Simulation summary

Within r2SCAN+rVV10, Pca2₁ Hf$_{0.5}$Zr$_{0.5}$O$_{2}$ with 6.25% Al on cation sites, compensated by vacancies on 1.56% of O sites ((111) epitaxial film, 0% biaxial strain, alloy modeled by one Hf$_{15}$Zr$_{15}$Al$_{2}$O$_{63}$ SQS) is found to have an effective coordination number of Al of 5.0, a mean Al bond length of 1.898 Å, an effective coordination number of Hf of 6.6, a mean Hf bond length of 2.126 Å, an effective coordination number of Zr of 6.5 and a mean Zr bond length of 2.134 Å.

tetragonal (P42/nmc) ZrO$_{2}$:Al with Al at a cation-site fraction of 6.25% and compensating V_O at an O-site fraction of 1.56% (in-plane lattice fixed to the polar phase's (111) plane at -2% biaxial strain, most stable orientation of this phase, one Zr$_{30}$Al$_{2}$O$_{63}$ special quasirandom structure) was studied in r2SCAN+rVV10, where its effective coordination number of Al equals 4.0, its mean Al bond length equals 1.818 Å, its effective coordination number of Zr equals 6.5, its mean Zr bond length equals 2.141 Å, its effective coordination number of O equals 3.1 and its mean O bond length equals 2.115 Å.

Within r2SCAN+rVV10, wurtzite Al0.83Sc0.17N with Lu on 16.7% of the cation sites (stress-free, one quasi-random Al32Sc8Lu8N48 cell) is found to have an effective coordination number of Al of 4.0, a mean Al bond length of 1.911 Å, an effective coordination number of Lu of 4.0, a mean Lu bond length of 2.153 Å, an effective coordination number of Sc of 4.0 and a mean Sc bond length of 2.085 Å.

layered hexagonal Al$_{0.67}$Sc$_{0.33}$N alloyed with Y (8.33% of the cation sublattice), flat layers imposed (epitaxially strained to the (0001) plane of the wurtzite phase at +1% biaxial strain, single Al$_{28}$Sc$_{16}$Y$_{4}$N$_{48}$ SQS) was studied in r2SCAN+rVV10, where its effective coordination number of Al equals 3.7, its mean Al bond length equals 1.900 Å, its effective coordination number of Sc equals 4.4, its mean Sc bond length equals 2.073 Å, its effective coordination number of Y equals 4.7 and its mean Y bond length equals 2.190 Å.

wurtzite Al$_{0.67}$Sc$_{0.33}$N doped with 16.7% B on the cation sites (fully relaxed, single Al$_{24}$Sc$_{16}$B$_{8}$N$_{48}$ SQS) was studied in r2SCAN+rVV10, where its effective coordination number of Al equals 4.0, its mean Al bond length equals 1.898 Å, its effective coordination number of Sc equals 4.1, its mean Sc bond length equals 2.094 Å, its effective coordination number of B equals 3.1 and its mean B bond length equals 1.538 Å.

Within r2SCAN+rVV10, layered hexagonal (held flat) AlN with B on 16.7% of the cation sites (clamped to the wurtzite phase's (0001) plane at +3% biaxial strain, one quasi-random Al40B8N48 cell) is found to have an effective coordination number of Al of 3.8, a mean Al bond length of 1.879 Å, an effective coordination number of B of 2.8, a mean B bond length of 1.509 Å, an effective coordination number of N of 2.9 and a mean N bond length of 1.741 Å.

vacancy-compensated layered hexagonal Al$_{0.75}$Sc$_{0.25}$N (buckling fixed at zero, 18.8 cation% Mg, 6.25% of N sites vacant) (fully relaxed, single Al$_{27}$Sc$_{12}$Mg$_{9}$N$_{45}$ SQS) was studied in r2SCAN+rVV10, where its effective coordination number of Al equals 4.3, its mean Al bond length equals 1.956 Å, its effective coordination number of Mg equals 4.0, its mean Mg bond length equals 2.069 Å, its effective coordination number of Sc equals 4.7 and its mean Sc bond length equals 2.111 Å.

rutile TiO$_{2}$ with 1 Ti replaced by Al and 1 by Ta in a supercell of 8 formula units (most energetically favorable configuration examined, (101) film epitaxially constrained to the SnO$_{2}$ lattice, symmetry P1) was studied in r2SCAN+rVV10 (remark: not checked against measurements; for one orientation of the dopants), where its effective coordination number of Al equals 5.7, its maximum displacement of aluminum atoms from their ideal sites equals 0.02 Å, its mean tantalum–ligand distance equals 1.986 Å, its minimum first-shell bond length R$_{min}$ of Ta equals 1.940 Å, its effective coordination number of Ta equals 5.7 and its maximum displacement of tantalum atoms from their ideal sites equals 0.12 Å.